When Cu at the Zn position in a sheet of ZnIn2Se4 (substituted fraction x = 1/4) is calculated with DFT (r2SCAN), the substitutional energy is 1.63 eV.
We ran DFT-PBEsol on Au substituting for Zn in Cu2ZnSnSe3Te [Cm] (1 in 4) and found that its substitutional energy is 1.23 eV.
We ran DFT (r2SCAN) on Hf at the Ti position in Ti3Si [Pm-3n, No. 223] (substituted fraction x = 1/24) and found that its substitutional energy is 0.40 eV.
We ran DFT (LDA) on As at the Sn position in berndtite (SnS2) [P-3m1, No. 164] (substituted fraction x = 1/9) (remark: doubtful: it includes the strain energy of another functional's geometry) and found that its substitutional energy is 1.61 eV.
We ran SG4 on Zr at the Pd position in NiAs-type PdTe (substituted fraction x = 1/16) (remark: doubtful: it includes the strain energy of another functional's geometry) and found that its substitutional energy is -0.49 eV.
We ran DFT (LDA) on Pb substituting for Co in C15 TiCo2 [Fd-3m] (1 in 16) (remark: doubtful: it includes the strain energy of another functional's geometry) and found that its substitutional energy is 3.70 eV.
When S at the P position in Ga6N3P2As [C222, No. 21] (substituted fraction x = 1/4) is calculated with DFT (LDA) (remark: doubtful: it includes the strain energy of another functional's geometry), the substitutional energy is -0.06 eV.
We ran DFT (LDA) on Ge at the Ga position (site 2 of 4) in Ga4AlP3Sb2 [Cm, No. 8] (substituted fraction x = 1/12) (remark: doubtful: it includes the strain energy of another functional's geometry) and found that its substitutional energy is 1.30 eV.
When Pt at the Al position (site 2 of 2) in D022 TiAl3 (substituted fraction x = 1/27) is calculated with rev-vdW-DF2 (remark: doubtful: it includes the strain energy of another functional's geometry), the substitutional energy is -0.81 eV.
We ran SOGGA on Sb at the Se position in NpOSe [P4/nmm, No. 129] (substituted fraction x = 1/8) (remark: doubtful: it includes the strain energy of another functional's geometry) and found that its substitutional energy is 2.15 eV.
When In at the Cd position in CsRbCd2Sb2 [P4mm, No. 99] (substituted fraction x = 1/8) is calculated with DFT (r2SCAN), the substitutional energy is 0.06 eV.
When Te at the P position in Al2PBi [I-42d, No. 122] (substituted fraction x = 1/8) is calculated with MS0 (remark: doubtful: it includes the strain energy of another functional's geometry), the substitutional energy is 1.55 eV.
We ran hybrid DFT (HSE06) on Bi at the Sb position in La2AsSb [R-3m, No. 166] (substituted fraction x = 1/7) (remark: doubtful: it includes the strain energy of another functional's geometry) and found that its substitutional energy is 0.46 eV.
We ran DFT (r2SCAN) on Cr at the Ag position in Ag2O3 [Fdd2, No. 43] (substituted fraction x = 1/12) (remark: doubtful) and found that its substitutional energy is -4.90 eV.
We ran DFT-PBEsol on Co at the Si position (site 2 of 7) in Ge7Si7C2 [P1, No. 1] (substituted fraction x = 1/14) and found that its substitutional energy is 0.48 eV.
We ran r2SCAN+rVV10 on Ni at the Al position in Ti3AlC [R-3m, No. 166] (substituted fraction x = 1/7) and found that its substitutional energy is 0.91 eV.
We ran DFT-PBEsol on Hg at the Au position (10-fold site) in PdAu6 [P4/mmm, No. 123] (substituted fraction x = 1/24) and found that its substitutional energy is -0.28 eV.
We ran optB88-vdW on Cl at the Se position (next to 3 W) in TaWS2Se2 [R3m, No. 160] (substituted fraction x = 1/8) (remark: doubtful: it includes the strain energy of another functional's geometry) and found that its substitutional energy is 0.33 eV.
We ran DFT (LDA) on Hf at the Zr position (site 1 of 2) in Zr3N2 [C2/m, No. 12] (substituted fraction x = 1/21) (remark: doubtful: it includes the strain energy of another functional's geometry) and found that its substitutional energy is 0.11 eV.
We ran r2SCAN+D3(BJ) on In at the Zn position in anti-bixbyite Zn3N2 (substituted fraction x = 1/24) (remark: doubtful) and found that its substitutional energy is 1.36 eV.
We ran HSE06+D3(BJ) on N at the S position in Zr2PS2 [R-3m, No. 166] (substituted fraction x = 1/14) and found that its substitutional energy is 1.09 eV.
When Lu at the Pb position (site 2 of 2) in Pb3O4 [Pbam, No. 55] (substituted fraction x = 1/12) is calculated with hybrid DFT (HSE06), the substitutional energy is -4.29 eV.
When Bi at the Mn position in MnAl12 [Im-3, No. 204] (substituted fraction x = 1/4) is calculated with DFT (r2SCAN), the substitutional energy is 5.23 eV.
We ran PET-OMat-S (machine-learned potential) on Ni at the Ru position (next to 1 Hf and 7 Sc) in Sc2HfRu3 [P-3m1, No. 164] (substituted fraction x = 1/18) and found that its substitutional energy is -0.20 eV.
When In at the Ga position (site 1 of 4) in Ga2AlAsSb2 [Pm, No. 6] (substituted fraction x = 1/8) is calculated with PET-OMAD-S (machine-learned potential), the substitutional energy is 0.38 eV.
When Ta at the Al position (site 2 of 3) in FeAl6 [Cmcm, No. 63] (substituted fraction x = 1/24) is calculated with MS-B86bl (remark: doubtful: it includes the strain energy of another functional's geometry), the substitutional energy is -0.02 eV.
We ran DFT-PBEsol on Ge at the Ga position (site 4 of 7) in Ga7AlP2Sb6 [Cm, No. 8] (substituted fraction x = 1/21) and found that its substitutional energy is 1.06 eV.
We ran DFT-PBEsol on F substituting for O (site 3 of 3) in Rb2LiAsO4 [Cmc21] (1 in 24) (remark: doubtful: the cell isn't fully relaxed) and found that its substitutional energy is 0.16 eV.
When Li at the Bi position (next to 6 Te) in Bi3Te2S [P-3m1, No. 164] (substituted fraction x = 1/18) is calculated with r2SCAN+rVV10 (remark: doubtful), the substitutional energy is -0.89 eV.
We ran DFT (r2SCAN) on Zr at the Hf position in MgV2HfO6 [R3, No. 146] (substituted fraction x = 1/4) (remark: doubtful) and found that its substitutional energy is 0.20 eV.
We ran DFT-PBEsol on N at the O position (site 5 of 5) in Ba2NiTe4O10Cl2 [P-1, No. 2] (substituted fraction x = 1/20) (remark: doubtful: the cell isn't fully relaxed) and found that its substitutional energy is 3.63 eV.
When Mg at the Pb position in Zr5Pb3 [P6_3/mcm, No. 193] (substituted fraction x = 1/12) is calculated with DFT-PBEsol, the substitutional energy is 1.40 eV.